Simulation summary

With HSE06, we obtain for ScInSb2B3N3Te6 in P3 a calculated direct band gap of 0.93 eV.

With AMSET without the carriers' screening of phonons (r2SCAN's bands fitted to HSE06's, with spin-orbit coupling), we obtain for BiIrSe3 in Pnma (temperature: 600, bands: hse06, carriers: electrons, doping: 19) a S (AMSET, n_e = 10¹⁹ cm⁻³, T = 600 K) of -406 μV/K, an AMSET power factor at 600 K and optimal electron doping of 16.1 μW/(cm K²), a (S²σ)_max along the best-performing axis (n-type, T = 600 K, AMSET) of 24.9 μW/(cm K²), a ratio of the maximum n-type power factor along the best axis to the worst-axis power factor at the same carrier concentration (AMSET, 600 K) of 18.3 and a peak dimensionless figure of merit for electron carriers at 600 K with an assumed phonon thermal conductivity κ_ph of 0.64.

Calculations on Co2AlRh3S8 in P4332 with r2SCAN+rVV10 yield a compression modulus of 109 GPa.

With r2SCAN+U, we obtain for V₂TiO₆ in Pmn2₁, no. 31 a density ρ of 4.48 g/cm³.